{"formula": "orthorhombic AgAuCu2Co2Sn2", "sg": "Pmmm, no. 47", "case": "superlattice with 1/1 periodicity", "xc": "DFT-LDA", "D(E) averaged from about 0.4 eV below to about 0.4 eV above EF [states/eV per atom]": 0.699}
{"formula": "Ba2CrWNi2As4", "sg": "C222", "case": "1 + 1 superlattice", "xc": "r2SCAN meta-GGA", "D(E) averaged from about 0.4 eV below to about 0.4 eV above EF [states/eV per atom]": 0.416, "spin polarization near the Fermi level [%]": 45.79, "largest single-site spin moment (m_max) [μB]": 3.379}
{"formula": "V3Mo3RhGa", "sg": "R3", "case": "1 + 1 superlattice", "xc": "TM", "D(E) averaged from about 0.4 eV below to about 0.4 eV above EF [states/eV per atom]": 1.101}
{"formula": "tetragonal CePt4", "sg": "I4/mmm, no. 139", "xc": "DFT (PBEsol)", "D(E) averaged from about 0.4 eV below to about 0.4 eV above EF [states/eV per atom]": 1.570, "modulus of rigidity (Hill average) [GPa]": 30.21, "VRH Young's modulus [GPa]": 86.12, "c11 [GPa]": 232.9, "c12 [GPa]": 196.5, "c13 [GPa]": 161.2}
{"formula": "orthorhombic ordered Zr0.5Ti0.5Ge2", "sg": "F222, no. 22", "case": "superlattice with 1/1 periodicity", "xc": "DFT-LDA", "D(E) averaged from about 0.4 eV below to about 0.4 eV above EF [states/eV per atom]": 0.385}
{"formula": "tetragonal Ti2Si", "sg": "I4/mcm, no. 140", "xc": "r2SCAN meta-GGA", "D(E) averaged from about 0.4 eV below to about 0.4 eV above EF [states/eV per atom]": 0.562}
{"formula": "trigonal LiYbAg2SbP", "sg": "P-3m1, no. 164", "case": "superlattice with 2/2 periodicity", "xc": "HSE06 hybrid DFT", "D(E) averaged from about 0.4 eV below to about 0.4 eV above EF [states/eV per atom]": 0.381}
{"formula": "tetragonal Ti4CO2N", "sg": "P4/mmm, no. 123", "case": "superlattice with 2/2 periodicity", "xc": "rMS-RPBEl", "D(E) averaged from about 0.4 eV below to about 0.4 eV above EF [states/eV per atom]": 0.501}
{"formula": "orthorhombic TiTa", "sg": "Pmmn, no. 59", "xc": "HSE06 hybrid DFT", "D(E) averaged from about 0.4 eV below to about 0.4 eV above EF [states/eV per atom]": 0.967}
{"formula": "HfZrTi2Te8", "sg": "P2/m", "case": "1 + 1 superlattice", "xc": "OFR2", "remark": "doubtful: the k-mesh, or the interpolation on it, may be too coarse", "D(E) averaged from about 0.4 eV below to about 0.4 eV above EF [states/eV per atom]": 0.413}
{"formula": "orthorhombic LaRhIn2", "sg": "Cmcm, no. 63", "xc": "DFT-LDA", "D(E) averaged from about 0.4 eV below to about 0.4 eV above EF [states/eV per atom]": 0.478}
{"formula": "tetragonal Li4Ag", "sg": "I4/m, no. 87", "xc": "r2SCAN meta-GGA", "D(E) averaged from about 0.4 eV below to about 0.4 eV above EF [states/eV per atom]": 0.356}
{"formula": "monoclinic In2Te", "sg": "C2/m, no. 12", "xc": "WC", "D(E) averaged from about 0.4 eV below to about 0.4 eV above EF [states/eV per atom]": 0.423}
{"formula": "WC-type molybdenum monophosphide", "xc": "OFR2", "D(E) averaged from about 0.4 eV below to about 0.4 eV above EF [states/eV per atom]": 0.411}
{"formula": "cubic NiAl2", "sg": "Fm-3m, no. 225", "xc": "r2SCAN meta-GGA", "D(E) averaged from about 0.4 eV below to about 0.4 eV above EF [states/eV per atom]": 0.417, "modulus of rigidity (Hill average) [GPa]": 58.52, "VRH Young's modulus [GPa]": 151.4, "c11 [GPa]": 203.1, "c12 [GPa]": 82.20, "c44 [GPa]": 57.27}
{"formula": "hcp Ag", "sg": "P63/mmc", "lab value": "Ag (fcc, Fm-3m): shear modulus 30.3 GPa, Young's modulus 82.7 GPa", "xc": "DFT-LDA", "D(E) averaged from about 0.4 eV below to about 0.4 eV above EF [states/eV per atom]": 0.282, "modulus of rigidity (Hill average) [GPa]": 38.29, "VRH Young's modulus [GPa]": 104.7, "c11 [GPa]": 186.5, "c12 [GPa]": 116.3, "c13 [GPa]": 87.35}
{"formula": "Hf3Zr3PtPd", "sg": "R3", "case": "1 + 1 superlattice", "xc": "HSE12s", "D(E) averaged from about 0.4 eV below to about 0.4 eV above EF [states/eV per atom]": 0.852}
{"formula": "orthorhombic InCrFBrCl", "sg": "Pmmm, no. 47", "case": "superlattice with 1/1 periodicity", "xc": "DFT (PBEsol)", "D(E) averaged from about 0.4 eV below to about 0.4 eV above EF [states/eV per atom]": 0.173, "spin polarization near the Fermi level [%]": 98.38, "modulus of rigidity (Hill average) [GPa]": 21.67, "VRH Young's modulus [GPa]": 56.81, "largest single-site spin moment (m_max) [μB]": 3.427, "Hill-averaged Poisson ratio": 0.311}
{"formula": "trigonal Au2In2Sb", "sg": "P-3m1, no. 164", "xc": "DFT (PBEsol)", "D(E) averaged from about 0.4 eV below to about 0.4 eV above EF [states/eV per atom]": 0.396}
{"formula": "orthorhombic TaTiW2", "sg": "Pmma, no. 51", "case": "superlattice with 2/2 periodicity", "xc": "DFT (PBEsol)", "D(E) averaged from about 0.4 eV below to about 0.4 eV above EF [states/eV per atom]": 1.127}
{"formula": "Cs2Cd2PBi", "sg": "P4mm", "xc": "revTPSS", "D(E) averaged from about 0.4 eV below to about 0.4 eV above EF [states/eV per atom]": 0.104}
{"formula": "HfZrCN", "sg": "P-3m1", "case": "4 + 4 superlattice", "xc": "r2SCAN-L", "D(E) averaged from about 0.4 eV below to about 0.4 eV above EF [states/eV per atom]": 0.229}
{"formula": "hexagonal HfCuGa", "sg": "P63/mmc, no. 194", "xc": "r2SCAN meta-GGA", "D(E) averaged from about 0.4 eV below to about 0.4 eV above EF [states/eV per atom]": 0.578}
{"formula": "cubic ordered Ta0.5Nb0.5V2", "sg": "F-43m, no. 216", "xc": "revTPSS", "D(E) averaged from about 0.4 eV below to about 0.4 eV above EF [states/eV per atom]": 1.351}
{"formula": "tetragonal FeCo2Ir2ZnGa2", "sg": "P4mm, no. 99", "case": "superlattice with 1/1 periodicity", "xc": "r2SCAN meta-GGA", "D(E) averaged from about 0.4 eV below to about 0.4 eV above EF [states/eV per atom]": 0.401, "spin polarization near the Fermi level [%]": -22.97, "modulus of rigidity (Hill average) [GPa]": 99.22, "VRH Young's modulus [GPa]": 257.0, "max. Γ phonon freq. (computed cell) [1/cm]": 281.1, "largest single-site spin moment (m_max) [μB]": 3.119}
{"formula": "rhombohedral ZnAsP", "sg": "R3m, no. 160", "xc": "r2SCAN meta-GGA", "D(E) averaged from about 0.4 eV below to about 0.4 eV above EF [states/eV per atom]": 0.302}
{"formula": "trigonal Hf3Zr3FeSe2", "sg": "P31m, no. 157", "case": "superlattice with 2/2 periodicity", "xc": "DFT (PBEsol)", "D(E) averaged from about 0.4 eV below to about 0.4 eV above EF [states/eV per atom]": 0.715}
{"formula": "monoclinic TiPtGeSi", "sg": "Pm, no. 6", "xc": "r2SCAN meta-GGA", "D(E) averaged from about 0.4 eV below to about 0.4 eV above EF [states/eV per atom]": 0.516}
{"formula": "rhombohedral Hf2InN", "sg": "R-3m, no. 166", "xc": "vdW-DF2", "D(E) averaged from about 0.4 eV below to about 0.4 eV above EF [states/eV per atom]": 0.370}
{"formula": "tetragonal CoRu2Sb", "sg": "P4/mmm, no. 123", "xc": "v2-sregTM", "remark": "not the ground state", "D(E) averaged from about 0.4 eV below to about 0.4 eV above EF [states/eV per atom]": 1.010, "spin polarization near the Fermi level [%]": -18.07, "largest single-site spin moment (m_max) [μB]": 1.920}
{"formula": "tetragonal CdPbZr6", "sg": "P4/mmm, no. 123", "case": "superlattice with 1/1 periodicity", "xc": "DFT (PBEsol)", "D(E) averaged from about 0.4 eV below to about 0.4 eV above EF [states/eV per atom]": 0.992}
{"formula": "RuB2", "sg": "Pmmn", "xc": "WC", "D(E) averaged from about 0.4 eV below to about 0.4 eV above EF [states/eV per atom]": 0.253}